When Sc2PtB3C3Bi (R3) (temperature: 300) is calculated with Boltzmann equation in r²SCAN, the lowest directional κ_L at room temperature (r2SCAN) is 3.84 W/mK, the κ_ph anisotropy (most conductive over least conductive direction) at room temperature in r2SCAN is 6.6, the average frequency-normalised phonon broadening at room temperature at the r2SCAN level is 1.0 % and the fractional contribution of intermode tunnelling to κ_ph at room temperature from the phonon Boltzmann equation in r2SCAN is 1.45 %.